Simulation summary

r2SCAN meta-GGA gives Mg₅Ni₃O₈ [No. 139] a calculated minimum vertical gap between the valence and conduction bands of 2.56 eV.
r2SCAN meta-GGA predicts that Au₂GaSi₂ [No. 11] (no spin) has a calculated energy gap of 0.00 eV.
r2SCAN meta-GGA gives IrCuSi₂ [No. 12] a density of 8.57 g cm⁻³, an energy above the lowest-energy combination of other phases of 221 meV per atom, a cohesive energy of the solid of 5.34 eV per atom and a DOS at E_F of 0.26 per eV per atom.
r2SCAN meta-GGA gives Cu₂CrVO₄ [No. 10] an average discharge voltage to a 0.05 V cutoff vs. Li metal of 0.99 V, a specific capacity Q for Li at potentials ≥ 0.05 V of 820 mAh/g and a ΔV/V_0 after Li uptake to a lower cutoff of 0.05 V of 84 %.
r2SCAN meta-GGA gives MgRu₂O₅ [No. 15] a density of 5.93 g cm⁻³, an energy above the lowest-energy combination of other phases of 115 meV per atom, a cohesive energy of the solid of 5.09 eV per atom and a DOS at E_F of 0.25 per eV per atom.
r2SCAN+rVV10 predicts that the (001) surface of Cu3CdAs4 [I-42m] (remark: perhaps lowered by a distortion) has a surface energy γ of 0.21 J/m^2.
r2SCAN+U predicts that CuFeNbO6 [Pmmm] has a total magnetic moment per atom of 0.00 Bohr magnetons per atom.
r2SCAN+rVV10 predicts that CuInXeBr4 [P-3] has a total magnetic moment per atom of 0.00 Bohr magnetons per atom.
r2SCAN meta-GGA gives Ti₄Fe₃Cu [No. 229] a density of 6.40 g cm⁻³, an energy above the lowest-energy combination of other phases of 41 meV per atom, a cohesive energy of the solid of 4.74 eV per atom and a DOS at E_F of 0.78 per eV per atom.
r2SCAN meta-GGA predicts that MnPd₂Al₂ [No. 107] has a density of 7.38 g cm⁻³, an energy above the lowest-energy combination of other phases of 66 meV per atom, a cohesive energy of the solid of 4.40 eV per atom and a DOS at E_F of 0.35 per eV per atom.
HSE06 fit to orders, Monte Carlo gives Mn₄GeSe₂ [No. 139] (transition: Néel) a Néel temperature from HSE06 energy mapping of 501 K.
r2SCAN meta-GGA gives the (001) YMnScS₄ surface [No. 74] a surface energy γ of 0.62 J/m^2.
DFT-LDA gives Ti₂NiB₂ [No. 65] (compare: mixture) a DFT-LDA atomic volume of 10.01 Å^3/atom, an E_form calculated within the LDA of -0.824 eV per atom and a maximum local magnetic moment (LDA) of 0.00 μ_B.
r2SCAN+rVV10 gives Mn2HfSe4 [Pbam] a largest local moment of 4.28 μ_B, a μ_0M of 0.00 T and a lowest energy among non-FM spin configurations, referenced to FM of -139 meV per magnetic atom.
r2SCAN meta-GGA gives Mo3N4 [Pbcn] a DOS at E_F of 0.01 per eV per atom.
r2SCAN+rVV10 gives In2SiSe5 [P-3m1] a density of 5.66 g cm⁻³, an energy above the lowest-energy combination of other phases of 256 meV per atom, a cohesive energy of the solid of 3.31 eV per atom and a DOS at E_F of 0.18 per eV per atom.
r2SCAN meta-GGA predicts that Lu₃MgZrN₅ [No. 8] has a modulus of elasticity in shear of 144 GPa and an elastic modulus of 345 GPa.
r2SCAN+U gives Al₂RuVO₆ [No. 1] a total magnetic moment per atom of 0.10 Bohr magnetons per atom.
r2SCAN meta-GGA gives VCo3Pd2 [C2/m] a ΔE_f of -0.04 eV per atom.
r2SCAN+U predicts that Co2V2O7 [Fdd2] has a ΔE_f of -1.98 eV per atom.
r2SCAN meta-GGA gives MgAl₂TiO₆ [No. 33] a total magnetic moment per atom of 0.00 Bohr magnetons per atom.
r2SCAN+rVV10 predicts that Cu₁₃Cd₄Sb₄S₂₀ [No. 143] (no spin) has a volume of 19.9 Å^3/atom.
r2SCAN meta-GGA predicts that SrRu₂Te₅ [No. 14] has a volume of 27.1 Å^3/atom.
r2SCAN+rVV10 predicts that YReNSeF₂ [No. 12] has a density of 6.74 g cm⁻³, an energy above the lowest-energy combination of other phases of 84 meV per atom and a cohesive energy of the solid of 5.93 eV per atom.